First-principles data

InP (F-43m) with Mn replacing 3.12% of the In atoms (6.1×10²⁰ cm⁻³), periodic array of neutral dopants, at the undoped r2SCAN+rVV10 lattice, site symmetry -43m, no spin-orbit coupling
functional: TASK on r2SCAN geometries
remark: not checked against measurements
Mn contribution to the conduction band minimum: 0.3 %
conduction band edge spin splitting (minority minus majority): 0.019 eV

manganese-doped 4H-SiC (P6_3mc) containing 1.3×10²¹ cm⁻³ of substitutional Mn_Si (2.78% of that sublattice), periodic array of neutral dopants, site beside 4 C (quasi-cubic), at the undoped r2SCAN lattice, site symmetry 3m, no spin-orbit coupling
functional: HSE06 on r2SCAN geometries
remark: not checked against measurements; another form is close in energy, and other methods may prefer it
Mn contribution to the conduction band minimum: 14 %
conduction band edge spin splitting (minority minus majority): -0.168 eV